DFT results

Task: estimate the r²SCAN-D4//ωB97X-D3(BJ) result for the gas-phase dissociative ionization e⁻ + Co(iPr-amd) → Co⁺ + iPr-amd + 2 e⁻ (iPr-amd: N,N'-diisopropylacetamidinato) (remark: not checked against measurements).
Answer: E$_{th}$ (thermochemical, 0 K) 11.02 eV

Q: What does PBE0-D3(BJ) give for gaseous Ag(hfac)(thf) (hfac: hexafluoroacetylacetonato, thf: tetrahydrofuran)?
A: The shortest Ag-O distance, centre to ligand is 2.149 Å, the longest Ag-O bond length, centre to ligand is 2.357 Å, the IAO partial charge of the central Ag atom is 0.71 e and the q$_{Bader}$(Ag), central atom is 0.70 e.

Task: estimate the a collision-limit estimate on r²SCAN-D4//PBE0-D3(BJ) result for the gas-phase reaction Ta(NEt)Et3 → Ta(NEt)Et2 + Et (remark: not checked against measurements).
Answer: upper bound on log10(k∞/s⁻¹) at 200 °C -12.1, upper bound on log10(k∞/s⁻¹) at 300 °C -6.6 and upper bound on log10(k∞/s⁻¹) at 400 °C -2.7

Task: estimate the r²SCAN+rVV10//rev-vdW-DF2 result for the reaction MoOI2* → MoOI* + I* on Si-terminated Mo3Si(110) (remark: this method puts whole depositions too far uphill).
Answer: ΔE$_{rxn}$ (species adsorbed separately) 0.28 eV

Task: estimate the vdW-DF2 result for SiH2(NMe2)2 adsorbed on bare cubic TaN(100), distorted (undissociated, 0.65 molecules/nm²) (remark: the thin slab distorts; the surface is metastable, as it has a lower form).
Answer: shortest interfacial Si-N bond, adsorbate Si to substrate N 1.76 Å

Q: What does r²SCAN+rVV10//rev-vdW-DF2 give for the reaction Ti(N(CH3)2)3* → Ti(N(CH3)2)2* + N(CH3)2* on Si-terminated C54-TiSi2(111) (remark: this method puts whole depositions too far uphill)?
A: The ΔE$_{rxn}$ (species adsorbed separately) is -0.27 eV.

Q: What does scalar-relativistic r²SCAN give for an isolated system of one neutral manganese atom and one neutral niobium atom (lowest state found, impact parameter b = 0, vs. E$_{cm}$) (remark: not checked against measurements)?
A: The minimum interatomic separation R$_{min}$ in a collision at 1 eV is 1.536 Å, the minimum interatomic separation R$_{min}$ in a collision at 3 eV is 1.472 Å, the minimum interatomic separation R$_{min}$ in a collision at 10 eV is 1.351 Å, the minimum interatomic separation R$_{min}$ in a collision at 30 eV is 1.196 Å, the minimum interatomic separation R$_{min}$ in a collision at 100 eV is 0.988 Å and the minimum interatomic separation R$_{min}$ in a collision at 300 eV is 0.794 Å.

Q: What does r²SCAN+rVV10 give for monolayer SnS in the SnS-type structure (lowest form kept from a search in a 2×2 cell, on the polar form's lattice, space group Pc) (remark: not checked against measurements; only roughly relaxed, and may have returned to the polar or another known form)?
A: The energy referenced to the polar state is 28.00 meV per 4-atom cell, the magnitude of the electrostatic potential step across it is 0.000 V and the thickness from atomic positions (z$_{max}$ − z$_{min}$) is 2.96 Å.

Q: What does scalar-relativistic MP2 give for an isolated system of one neutral potassium atom and one neutral lutetium atom (lowest unrestricted SCF solution located) (remark: unlike r2SCAN's)?
A: The net number of unpaired spins at a separation of 1.1 Å is 2, the net number of unpaired spins at a separation of 1.2 Å is 2, the net number of unpaired spins at a separation of 1.3 Å is 2 and the net number of unpaired spins at a separation of 1.4 Å is 2.

Q: What does RPBE//PBE0-D3(BJ) give for the gas-phase reaction Al(CH3CH(CH2)CH3)2Br → Al(CH3CH(CH2)CH3)(CH3)Br + CH3CHCH2 (remark: not checked against measurements)?
A: The Δ$_{r}$H(298 K) is 37.8 kJ/mol.

Task: estimate the CCSD(T)//ωB97X-D3(BJ) result for the polar dissociation of an isolated Sn(SiH$_{3}$)$_{2}$ molecule to Sn(SiH$_{3}$)⁺ and SiH$_{3}$⁻ by electron impact (remark: not checked against measurements).
Answer: E$_{th}$ (thermochemical, 0 K) 7.96 eV

Task: estimate the optB88-vdW//rev-vdW-DF2 result for the reaction NH3* → NH2* + H* on Ru(0001) precovered with 0.6 cymene per nm² (1.59 nm² cell, cymene: p-cymene) (remark: not checked against measurements).
Answer: ΔE$_{rxn}$ (species adsorbed separately) -0.16 eV

Task: estimate the LC-ωPBE-D3(BJ)/SMD//B3LYP-D4 result for the NH$_{3}$-mediated hydrolysis of the Si–Br bond on halogen-etched silicon in aqueous media (cluster model: Si(SiH$_{3}$)$_{3}$–Br) (direct reaction in 1 M etchant without forming an adduct, 3 extra explicit solvent waters) (remark: this method missed its lab check; no saddle was found, so a constrained structure stands in for it).
Answer: ΔG(separated reactants → TS, 25 °C) for concerted Si–O formation, Si–Br cleavage and H transfer 30.8 kJ/mol

Q: What does hybrid DFT (HSE06) give for Hf-site Ni in m-HfO$_{2}$ (charge -2, spin 1, about C1 symmetry, nucleus: O with 1 Ni at 1.97 Å and 2 Hf at 1.97 to 2.06 Å, 1.97 Å from the atom with the most spin)?
A: The a$_{iso}$(¹⁷O) is -24.2 MHz, the electron–nuclear dipolar coupling constant T for ¹⁷O (A∥ = A$_{iso}$ + 2T) is -4.96 MHz, the ¹⁷O quadrupole coupling constant is -1.06 MHz, the quadrupolar asymmetry parameter η$_{Q}$ is 0.48, the Voronoi spin population of the atom is 0.047 electrons and the s-orbital spin population in the atom's PAW sphere is 0.006 electrons.

Q: What does DFT (r2SCAN) give for H at an interstitial site in GaN (charge +1, C3v symmetry, local vibrational mode: the highest of 2, mainly a stretch of N-H)?
A: The harmonic vibrational frequency is 3568 cm⁻¹, the harmonic vibrational frequency of the deuterated defect (H → D) is 2596 cm⁻¹ and the harmonic vibrational frequency with one ¹⁴N atom 1.01 Å from the defect's H replaced by ¹⁵N is 3561 cm⁻¹.

Q: What does HSE06 on r²SCAN geometries give for an O atom (bonded to 3 In and 1 Ga; 3.09 Å from the defect) at interstitial H (charge +1; as a hydroxyl; nearest metals In at 2.6 Å, In at 2.7 Å, In at 2.7 Å, Zn at 2.8 Å and Ga at 3.2 Å) in amorphous In-Ga-Zn oxide (In:Ga:Zn = 2:1:1) (remark: such values missed their lab check; a learned potential made the glass)?
A: The nuclear quadrupole coupling constant C_Q of ¹⁷O is 3.62 MHz.